Crystal; Space group; Case; Method; Remark; Total magnetic moment per atom [μB per atom]
cubic AlFeRuMn; F-43m; -; LDA; not the ground state; 0.51
rhombohedral HgEu3STe3; R3m; -; HSEsol; -; 2.62
tetragonal diiron silicide; P4/mmm; in the ferromagnetic phase; r2SCAN-L; -; 0.79
USn; P4/mmm; -; OFR2; doubtful: it relaxed to a cell whose proportions differ from the given one's by over 8%; 1.60